Simulation summary

The (110) surface of Heusler Fe2TiSn (Fm-3m) (ending in Fe2TiSn over Fe2TiSn) was studied in DFT (r2SCAN), where its sphere-integrated magnetic moment of the topmost iron atoms equals 2.78 μB. the (0 1 0) Al12FeMn surface (Amm2) (top layer 4 Al, then MnFeAl4) was studied in DFT (r2SCAN), where its sphere-integrated magnetic moment of the topmost manganese atoms equals 2.02 μB and its sphere-integrated magnetic moment of the topmost iron atoms equals 0.91 μB. Within DFT (r2SCAN), the (1 0 1) Ir2CuO6 surface (P42/mnm) (top layer half a layer of Cu, then O) is found to have a sphere-integrated magnetic moment of the topmost copper atoms of 0.22 μB. Within DFT (r2SCAN), the (0 0 1) IrSc2O6 surface (P42/mnm) (top layer Sc, then 2 O) is found to have a sphere-integrated magnetic moment of the topmost iridium atoms of 1.03 μB. Within r2SCAN+U, the (1 0 0) SnMnGeO6 surface (P42nm) (top layer 2 O, then O) is found to have a sphere-integrated magnetic moment of the topmost manganese atoms of 2.55 μB. the (1 0 0) VTiSrO5 surface (C2/c) (top layer O, then O and SrTiVO) was studied in DFT (r2SCAN), where its sphere-integrated magnetic moment of the topmost vanadium atoms equals 0.55 μB. Within DFT (r2SCAN), the (10-11) surface of GdAl3 (R-3m) (ending in half a plane of GdAl over Gd) is found to have a sphere-integrated magnetic moment of the topmost gadolinium atoms of 7.23 μB. Within r2SCAN+U, the (1 0 1) calcium chromite surface (Pnma) (top layer O, then O and Cr) is found to have a sphere-integrated magnetic moment of the topmost chromium atoms of 2.32 μB. Within DFT (r2SCAN), the (2 1 0) FeWB surface (Pnma) (top layer B, then W) is found to have a sphere-integrated magnetic moment of the topmost iron atoms of 2.34 μB. the (0 0 1) Pd4Eu3As4 surface (Pmmm) (top layer half a layer of Eu, then As) was studied in DFT (r2SCAN), where its sphere-integrated magnetic moment of the topmost europium atoms equals 6.79 μB. the (1 0 3) Fe2CaP2 surface (I4/mmm) (top layer Fe, then P) was studied in DFT (r2SCAN), where its sphere-integrated magnetic moment of the topmost iron atoms equals 2.72 μB. the (1 0 1) Ir3RuO8 surface (Immm) (top layer half a layer of Ru, then O) was studied in DFT (r2SCAN), where its sphere-integrated magnetic moment of the topmost ruthenium atoms equals 0.35 μB. Within r2SCAN+U, the (001) surface of MgV2O5 (Cmcm) (ending in O over V) is found to have a sphere-integrated magnetic moment of the topmost vanadium atoms of 0.65 μB. The (021) surface of CaNi2O3(O2) (Pmmn) (ending in 2 O over O) was studied in DFT (r2SCAN), where its sphere-integrated magnetic moment of the topmost nickel atoms equals 1.60 μB. The (010) surface of Er3FeSi3 (C2/m) (ending in Er3FeSi3 over Er3FeSi3) was studied in DFT (r2SCAN) (remark: 4f moments left out), where its sphere-integrated magnetic moment of the topmost iron atoms equals 2.58 μB. the (0001) Mn2CaP2 surface (P-3m1) (top layer half a layer of Ca, then P) was studied in DFT (r2SCAN) (remark: The ionisation energy lies outside the usual range, so it may be wrong), where its sphere-integrated magnetic moment of the topmost manganese atoms equals 3.82 μB. The (011) surface of Li4Ce3Ge4 (Immm) (ending in LiCe over Ge) was studied in DFT (r2SCAN), where its sphere-integrated magnetic moment of the topmost cerium atoms equals 0.95 μB. Within r2SCAN+U, the (1 1 2) triclinic bismuth nickelate surface (top layer O, then O and 2 O) is found to have a sphere-integrated magnetic moment of the topmost nickel atoms of 1.63 μB. Within DFT (r2SCAN), the (0 2 1) Mn3B surface (Cmcm) (top layer Mn, then MnB) is found to have a sphere-integrated magnetic moment of the topmost manganese atoms of 3.80 μB. Within DFT (r2SCAN), the (001) surface of Sr2Cu(AsO4)2 (C2/m) (ending in O over O and Sr) is found to have a sphere-integrated magnetic moment of the topmost copper atoms of 0.67 μB. The (011) surface of BaRuO4 (P21/c) (ending in O over O and BaRu) was studied in DFT (r2SCAN), where its sphere-integrated magnetic moment of the topmost ruthenium atoms equals 0.78 μB. Within r2SCAN+U, the (1 1 0) WCoBa2O6 surface (Fm-3m) (top layer 2 O, then Ba2CoWO2) is found to have a sphere-integrated magnetic moment of the topmost cobalt atoms of 2.46 μB. Within r2SCAN+rVV10, the (001) surface of CH3CoNa3O7P2 (P21/m) (ending in 2 Na over O) is found to have a sphere-integrated magnetic moment of the topmost cobalt atoms of 2.53 μB. Within DFT (r2SCAN), the (1 0 0) TiCo2Ge surface (Fm-3m) (top layer half a layer of Co, then TiGe) is found to have a sphere-integrated magnetic moment of the topmost cobalt atoms of 1.23 μB. Within r2SCAN+U+rVV10, the (1 1 0) manganese(IV) sulfate surface (C2/m) (top layer O, then O and S) is found to have a sphere-integrated magnetic moment of the topmost manganese atoms of 2.74 μB. Within DFT (r2SCAN), the (20-1) surface of FeNi (C2/m) (ending in Fe over Ni) is found to have a sphere-integrated magnetic moment of the topmost iron atoms of 3.08 μB and a sphere-integrated magnetic moment of the topmost nickel atoms of 0.90 μB. Within DFT (r2SCAN), the (1 0 0) Rh2CrSe4 surface (C2/m) (top layer half a layer of Cr, then 2 Se) is found to have a sphere-integrated magnetic moment of the topmost chromium atoms of 3.63 μB. Within r2SCAN+U+rVV10, the (001) surface of MnInF3 (P-1) (ending in In over F) is found to have a sphere-integrated magnetic moment of the topmost manganese atoms of 4.14 μB. the (0001) 6H-perovskite CoBa3Sb2O9 surface (top layer half a layer of Co, then BaO3) was studied in r2SCAN+U, where its sphere-integrated magnetic moment of the topmost cobalt atoms equals 2.36 μB. the (1 0 0) CuCaBaO3 surface (C2/m) (top layer BaCaO2, then Cu2O2) was studied in DFT (r2SCAN), where its sphere-integrated magnetic moment of the topmost copper atoms equals 0.42 μB. Within DFT (r2SCAN), the (0 0 1) Pt2FeTi surface (I4/mmm) (top layer half a layer of Pt, then TiFe) is found to have a sphere-integrated magnetic moment of the topmost titanium atoms of 0.50 μB and a sphere-integrated magnetic moment of the topmost iron atoms of 3.10 μB. Within r2SCAN+rVV10, the (1 0 0) MnGd3I3 surface (P21/m) (top layer I, then I and Gd) is found to have a sphere-integrated magnetic moment of the topmost gadolinium atoms of 7.36 μB and a sphere-integrated magnetic moment of the topmost manganese atoms of 3.42 μB.